Simulation summary

With WC, we obtain for cubic NaBi$_2$ (Fd$\bar{3}$m) a calculated energy gap of 0.00 eV. With GGA-PBEsol, we obtain for monoclinic ordered W$_{0.5}$Mo$_{0.5}$O$_3$ (P2$_1$) (ε = +2.25% along [100], all other strain components zero) (remark: doubtful: a control may not isolate what it is meant to, or may not be quite as described) a calculated energy gap of 1.09 eV. With LDA, we obtain for an ultrathin sheet of GST124 a calculated energy gap of 0.39 eV. With HSE03, we obtain for antifluorite rubidium telluride a calculated energy gap of 2.55 eV. Experimentally, Rb2Te (phase not stated) has a band gap of 3.3 eV. Calculations on cubic Pb$_2$ZrNbO$_6$ (Fm$\bar{3}$m) with AM05 yield a calculated energy gap of 0.00 eV. With GGA-PBEsol, we obtain for tetragonal Li$_2$ClF (P4/mmm) a calculated energy gap of 6.42 eV. With RPBE, we obtain for a sheet of Ti2N2FBr (+0.5% biaxial strain in its plane) a calculated energy gap of 0.62 eV. Calculations on tetragonal Sr$_2$MgPb$_2$O$_7$ (P$\bar{4}$2$_1$m) with r²SCAN yield a calculated energy gap of 1.79 eV. Calculations on Al3As2Sb (Imm2) (+2.4% uniaxial strain along [100], other dimensions held) with HSE yield a calculated energy gap of 1.81 eV. Calculations on monoclinic ordered In$_{0.6}$Ga$_{0.4}$As (Cm) (-2% (100) biaxial strain) with GGA-PBE yield a calculated energy gap of 0.00 eV. Calculations on rhombohedral SnPbSTe (R3m) (pressurized to 3 GPa) with HSE06@PBE (remark: doubtful: the gap is so narrow that the bands may be crossed or inverted) yield a calculated energy gap of 0.05 eV. With mBJ, we obtain for orthorhombic Ba$_2$SrTi$_3$O$_9$ (Cmmm) (-1% (001) biaxial strain) a calculated energy gap of 2.72 eV. Calculations on an ultrathin sheet of MoSnSe$_4$ with PW91 yield a calculated energy gap of 0.00 eV. Calculations on tetragonal Mg$_2$SnSiN$_4$ (I$\bar{4}$) with PBE0 yield a calculated energy gap of 4.11 eV. With GGA-PBEsol, we obtain for cubic Ba$_2$AgSb (Fm$\bar{3}$m) (+1.5% (001) biaxial strain) (remark: doubtful: the gap is so narrow that the bands may be crossed or inverted) a calculated energy gap of 0.09 eV. With r²SCAN, we obtain for tetragonal Sr$_2$NbTiO$_6$ (P4/mmm) a calculated energy gap of 0.00 eV. Calculations on rhombohedral BeCdSeTe (R3m) with GGA-PBEsol yield a calculated energy gap of 0.00 eV. With GGA-PBE, we obtain for trigonal Ta$_3$NbV$_2$N$_6$ (P321) (+1.6% (0001) biaxial strain) a calculated energy gap of 0.00 eV. Calculations on Pb2ZrSnO6 (P4/mmm) with LDA yield a calculated energy gap of 2.39 eV. With r²SCAN, we obtain for Nb$_2$CAs MAX phase (-1.5% (0001) biaxial strain) a calculated energy gap of 0.00 eV. In the lab, unstrained Nb2CAs (MAX phase, P63/mmc) shows a band gap of 0 eV (a metal, no gap). With GW (G₀W₀@PBE), we obtain for wurtzite lithium bromide (-3% [1$\bar{1}$00] uniaxial strain) a calculated energy gap of 7.37 eV. As measured, unstrained LiBr (NaCl structure, Fm-3m) has a band gap of 7.6 eV. Calculations on Pd2GeSi (Pmn21) (-3% biaxial strain in the (010) plane) with GGA-PBE yield a calculated energy gap of 0.00 eV. With WC, we obtain for Cs2Al2Br3F3 (R3m) (on the lattice of Cs2Tl2Br3F3) a calculated energy gap of 2.25 eV. Calculations on orthorhombic Pt$_3$Co$_2$Ni (Cmmm) with GGA-PBEsol yield a calculated energy gap of 0.00 eV.